DFT results

Ba2 Bi3 Ca2 in C2/m; r2SCAN+rVV10; effective mass of conduction electrons along a direction inclined 11° to the reciprocal lattice vector a*: 0.42 m₀; m<sub>e</sub>* along b: 0.64 m₀; effective mass m<sub>n</sub>* for electrons 11° away from the c axis: 4.7 m₀
Cl4 I2 Tl2 Zr1 in C2/m; r2SCAN+rVV10; effective mass of conduction electrons along a direction inclined 4° to the reciprocal lattice vector a*: 1.2 m₀; m<sub>e</sub>* along b: 3.1 m₀; effective mass m<sub>n</sub>* for electrons 4° away from the c axis: 3.7 m₀
K1 O5 Os1 Sr2 in Immm; DFT (r2SCAN); conduction-band effective mass along a: 0.69 m₀; electron effective mass m<sub>e</sub>* along the c direction: 12 m₀; m<sub>e</sub>* along b: 32 m₀
Br1 Cl4 Rb1 V1 in C2/m; r2SCAN+U+rVV10; electron effective mass m<sub>e</sub>* at 12° from a: 17 m₀; m<sub>e</sub>* along b: 24 m₀
Co1 Li4 O6 Ru1 in C2; r2SCAN+U; effective mass of conduction electrons along a direction inclined 7° to the reciprocal lattice vector a*: 23 m₀; m<sub>e</sub>* along b: 28 m₀
beta-disodium disulfide; DFT (r2SCAN); electron mass m* in the basal (ab) plane: 0.77 m₀; electron effective mass m<sub>e</sub>* along the c direction: 0.38 m₀
Bi2 K5 Li1 in P6<sub>3</sub>/mmc; r2SCAN+rVV10; electron mass m* in the basal (ab) plane: 0.15 m₀; electron effective mass m<sub>e</sub>* along the c direction: 0.14 m₀
C<sub>26</sub>H<sub>22</sub>N<sub>4</sub>O<sub>2</sub> in P-1; r2SCAN+rVV10; electron mass 12° off the [111] direction: 5.5 m₀; electron mass 12° off the [1−10] direction: 13 m₀; electron mass 7° off the [11−1] direction: 17 m₀
HfF4 in P42/m; DFT (r2SCAN); electron mass m* in the basal (ab) plane: 3.3 m₀; electron effective mass m<sub>e</sub>* along the c direction: 1.9 m₀
Cr2 K2 Se6 Si1 in C2/m; r2SCAN+rVV10; m<sub>e</sub>* along b: 1.3 m₀; conduction-band effective mass along a: 1.9 m₀; conduction-band effective mass normal to the (001) plane: 19 m₀
Ag1 Cs1 O3 Ti1 in C2/c; DFT (r2SCAN); effective mass of conduction electrons along a direction inclined 9° to the reciprocal lattice vector a*: 0.32 m₀; m<sub>e</sub>* along b: 1.3 m₀; effective mass m<sub>n</sub>* for electrons 9° away from the c axis: 1.8 m₀
Nb2 O9 Sr4 in C2/c; DFT (r2SCAN); effective electron mass m*<sub>e</sub> (∥ [101]): 1.2 m₀; m<sub>e</sub>* along b: 2.3 m₀; electron mass 2° off the [10−1] direction: 42 m₀
Cr3 Mg1 O13 P3 in P2<sub>1</sub>/m; r2SCAN+U; conduction-band effective mass along a: 1.4 m₀; m<sub>e</sub>* along b: 13 m₀
Rb6ZnFeO5 in Cm; r2SCAN+U; electron mass 8° off the [10−1] direction: 0.62 m₀; conduction-band effective mass normal to that direction: 0.48 m₀
CsPuSiS4 in P-1; r2SCAN+rVV10; electron mass 5° off the [1−10] direction: 3.3 m₀
Ba1 Ca1 Fe4 O8 in P-31m; r2SCAN+U; electron mass m* in the basal (ab) plane: 17 m₀; electron effective mass m<sub>e</sub>* along the c direction: 37 m₀
H5 Li7 N4 in Pna2<sub>1</sub>; DFT (r2SCAN); m<sub>e</sub>* along b: 0.54 m₀; conduction-band effective mass along a: 0.55 m₀; electron effective mass m<sub>e</sub>* along the c direction: 0.58 m₀
Cl7 In3 Te1 in Cm; r2SCAN+rVV10; electron effective mass m<sub>e</sub>* at 20° from a: 0.34 m₀; m<sub>e</sub>* along b: 0.50 m₀; effective electron mass at 20° to the ab-plane normal: 0.58 m₀
Cu2 Na2 Se4 U1 in C2/m; DFT (r2SCAN); m<sub>e</sub>* along b: 3.6 m₀; electron effective mass m<sub>e</sub>* at 3° from a: 14 m₀
Al2 B28 Be1 in P1; DFT (r2SCAN); electron mass 15° off the [1−10] direction: 0.54 m₀; effective electron mass at 16° to the ab-plane normal: 0.72 m₀; electron mass 20° off the [110] direction: 2.1 m₀
Br6 Na3 Sm1 in R-3; r2SCAN+rVV10; electron mass m* in the basal (ab) plane: 4.2 m₀; electron effective mass m<sub>e</sub>* along the c direction: 5.5 m₀
Cl6 Rb1 Sr1 Ti1 in Cc; r2SCAN+U+rVV10; conduction-band effective mass along a: 5.8 m₀; m<sub>e</sub>* along b: 32 m₀
Ca1 Cl6 Rb1 Rh1 in P312; r2SCAN+rVV10; electron mass m* in the basal (ab) plane: 10 m₀; electron effective mass m<sub>e</sub>* along the c direction: 5.9 m₀
Cl6 Ge1 K2 Mn1 in P-1; r2SCAN+U+rVV10; effective electron mass at 11° to the ab-plane normal: 0.49 m₀; electron mass 19° off the [1−10] direction: 1.0 m₀; electron mass 17° off the [110] direction: 1.5 m₀